Q: What does HSE give for substitutional Bi (Bi_C) in cubic diamond (C)?
A: The distance from the Bi atom to its nearest neighbour, C (charge +1) is 1.91 Å, the displacement of the Bi atom from the lattice site (charge +1) is 0.01 Å, the distance from the Bi atom to its nearest neighbour, C (charge 0) is 1.95 Å, the displacement of the Bi atom from the lattice site (charge 0) is 0.05 Å, the distance from the Bi atom to its nearest neighbour, C (charge -1) is 1.98 Å and the displacement of the Bi atom from the lattice site (charge -1) is 0.12 Å.